{"compound": "BaBiBS₄ (001)", "space_group": "P1̄", "method": "r²SCAN", "surface energy σ [J/m²]": 0.16}
{"compound": "La₃ScO₆ (112̄3)", "space_group": "R3̄", "method": "r2SCAN+rVV10", "surface energy σ [J/m²]": 1.15}
{"compound": "Cd₃TeSe₂ (100)", "space_group": "Fdd2", "method": "r2SCAN+rVV10", "surface energy σ [J/m²]": 0.42}
{"compound": "KLaSe₂ (101̄7)", "space_group": "R3̄m", "method": "r²SCAN", "surface energy σ [J/m²]": 0.41}
{"compound": "MgNiIn₄ (114)", "space_group": "I4/mcm", "system": "NSP calculation", "method": "r2SCAN+rVV10", "surface energy σ [J/m²]": 0.82}
{"compound": "TlMn₂Cl₆ (101̄3)", "space_group": "P3̄1m", "method": "r2SCAN+U+rVV10", "remark": "perhaps lowered by a distortion", "surface energy σ [J/m²]": 0.27}
{"compound": "Ag2HgGeSe3S", "space_group": "Cm", "system": "(110) surface", "method": "r²SCAN", "surface energy σ [J/m²]": 0.27}
{"compound": "Cu₂HfGa (101̄6)", "space_group": "P6₃/mmc", "method": "r²SCAN", "surface energy σ [J/m²]": 2.06}